Computed values

crystal & symmetry & case & theory & remark & result \\
\hline
tetragonal Ti$_4$O$_4$TeS$_3$ & I4mm & - & rev-vdW-DF2 & - & strong-absorption onset (α = 10 μm⁻¹) 1.006 eV; optical reflectance for 589 nm light 42.75 %; index of refraction at 589 nm 3.932; k at 589 nm 1.774; index of refraction at 193 nm 1.583; k at 193 nm 1.345 \\
hexagonal TiC & P$\bar{6}$m2 & - & r2SCAN & - & density of states N(E) averaged over approximately E$_F$ ± 0.2 eV 0.169 states/eV per atom; mean Fermi speed 2.572 10⁵ m/s \\
trigonal Sc$_2$C & P$\bar{3}$m1 & -2.25% biaxial strain parallel to (0001), zero out-of-plane strain & HSEsol & - & density of states N(E) averaged over approximately E$_F$ ± 0.2 eV 0.499 states/eV per atom; mean Fermi speed 2.742 10⁵ m/s; energy relative to the unstrained structure 15.62 meV/atom; half-trace of the in-plane stress tensor (compression negative) -6.713 GPa \\
trigonal MoHf$_2$Se$_3$Te$_3$ & P3m1 & constrained to the MoW$_2$Se$_3$Te$_3$ lattice & HSE06 & - & computed electronic band gap 0.00 eV \\
triclinic C$_6$H$_4$F$_8$N$_2$O$_6$ & P$\bar{1}$ & at 2 GPa & rVV10 & doubtful: the cell isn't fully relaxed & directional harmonic mean hole mass ⟨1/m$_h$*⟩⁻¹ 6.410 mₑ \\
monoclinic La$_2$Ir$_5$PtCd & Cm & - & vdW-DF-cx & - & density of states N(E) averaged over approximately E$_F$ ± 0.2 eV 0.897 states/eV per atom \\
cubic Pb$_2$FeH$_6$ & Fm$\bar{3}$m & - & HSE06 & - & computed direct band gap 2.110 eV; median ħω of optical transitions 5.866 eV \\
trigonal In$_2$Al$_2$NAs$_3$ & P3m1 & - & LDA & - & computed electronic band gap 0.00 eV \\
trigonal Ni$_2$CuAl$_3$ & P3m1 & constrained to the Ni$_2$AgAl$_3$ lattice & WC & - & density of states N(E) averaged over approximately E$_F$ ± 0.2 eV 0.481 states/eV per atom \\
hexagonal Hf$_3$Zr$_3$PdSb$_2$ & P$\bar{6}$2m & - & HSE06 & - & density of states N(E) averaged over approximately E$_F$ ± 0.2 eV 0.409 states/eV per atom \\
rhombohedral Te$_2$Se & R3m & -2.4% isotropic strain within the (0001) plane & GW (G0W0 from r2SCAN) & - & computed direct band gap 1.069 eV \\
monoclinic AlGaPSb & Pm & - & HSE06 & - & computed electronic band gap 0.66 eV \\